First-principles data

According to r2SCAN on HSE06 geometries, the F–N complex (F_O–N_O) in sapphire (Al₂O₃) (charge -1, spin 1/2, about C1 symmetry, nucleus: Al with 5 O at 1.87 to 2.11 Å, with the most spin) (remark: this charge is never the stable one; the isotropic part lacks core polarization) has an isotropic component of the aluminum-27 hyperfine interaction of 1545 MHz and a ²⁷Al dipolar hyperfine coupling b (A_∥ = a_iso + 2b) of 34.4 MHz.
At the PBEsol on HSE06 geometries level, the Ge–Ti complex (Ge_Al–Ti_Al) in w-AlN (charge +1, spin 1/2, about Cs symmetry, nucleus: Al with 4 N at 1.88 to 1.91 Å, 3.02 Å from the atom with the most spin) (remark: the isotropic part lacks core polarization) shows an isotropic component of the aluminum-27 hyperfine interaction of 23.6 MHz and a ²⁷Al dipolar hyperfine coupling b (A_∥ = a_iso + 2b) of 0.80 MHz.